First-principles data

Ti1 W3 (110) surface (space group Fm-3m), 4.4 Å film | r2SCAN meta-GGA | work function 4.66 eV
TaZn8 (space group I4/mmm), (100) surface, 8.2 Å film | r2SCAN meta-GGA | work function 4.22 eV
TiMoN (space group I41md), (110) surface, 7.4 Å film | r²SCAN+rVV10 | work function 3.57 eV
TiNiSi-type MnNiGe (010) surface, 7.3 Å film | r2SCAN meta-GGA | work function 4.68 eV
ordered Hf₀.₅Zr₀.₂₅Ti₀.₂₅N (11-20) surface (space group R-3m), 6.3 Å film | optPBE-vdW | work function 3.58 eV
Cu1 Gd1 In1 (10-10) surface (space group P-62m), 6.4 Å film | DFT (PBEsol) | work function 3.10 eV
Ag1 In1 La1 Mg1 (110) surface (space group F-43m), 10.3 Å film | r2SCAN meta-GGA | work function 3.55 eV
Cr1 O6 Pd2 (space group C2/m), freestanding sheet, 2 layers | N12 | work function 7.30 eV